Formula & Symmetry & System & Functional & Remark & Result & experiment \\
\hline
K1 La1 Mo1 O4 & P4/nmm & - & PBEsol & - & density 5.531 g/cm³; mean distance to the nearest neighbour 2.127 Å; lattice constant a 3.973 Å; lattice constant c 12.85 Å; mean distance from the Mo site to its 5 nearest neighbours 1.966 Å & - \\
TiS2 & Pa-3 & - & PBEsol & - & density 3.570 g/cm³; mean distance to the nearest neighbour 2.434 Å; lattice constant a 5.929 Å; mean distance from the Ti site to its 6 nearest neighbours 2.434 Å & TiS2 (P-3m1): density 3.22 g/cm³ (approximate) \\
Mn1 W1 & R-3m & - & PBEsol & not the ground state & density 14.60 g/cm³; mean distance to the nearest neighbour 2.605 Å; lattice constant a 2.758 Å; lattice constant c 12.37 Å; shortest distance from W to another atom 2.605 Å & - \\
Co1 O2 Zn1 & P3m1 & spins alternating (10-10) planes & PBEsol & - & density 5.658 g/cm³; mean distance to the nearest neighbour 1.931 Å & - \\
WP & P-6m2 & - & PBE & - & density 12.17 g/cm³; mean distance to the nearest neighbour 2.468 Å; lattice constant a 3.246 Å; lattice constant c 3.213 Å; mean distance from the W site to its 6 nearest neighbours 2.468 Å & WP (MnP-type, Pnma): density 12.3 g/cm³ \\
S1 Si1 Sr3 & P3m1 & - & r2SCAN & - & density 3.060 g/cm³; mean distance to the nearest neighbour 3.044 Å; lattice constant a 4.898 Å; lattice constant c 8.435 Å; mean distance from the Sr site to its 10 nearest neighbours 3.556 Å & - \\
Pd5 Si1 Sn1 & R3m & - & PBE & - & density 9.561 g/cm³; mean distance to the nearest neighbour 2.610 Å; lattice constant a 4.258 Å; lattice constant c 22.52 Å; mean distance from the Si site to its 13 nearest neighbours 2.859 Å & - \\
W2SeTe3 & P-6m2 & P3m1 order with 0% unlike pairs & rev-vdW-DF2 & - & density 9.500 g/cm³; mean distance to the nearest neighbour 2.691 Å; lattice constant a 3.474 Å; lattice constant c 27.75 Å & - \\